First-principles data

Formula & Symmetry & Method & Debye temperature from elastic wave velocities [K] \\
\hline
Ti2NiPtGe2 & P-4m2 & HISS & 417.8 \\